Simulation summary

[r2SCAN+rVV10] Cs3PmU2S6 (C2/m, #12): mean atomic volume = 30.3 Å^3/atom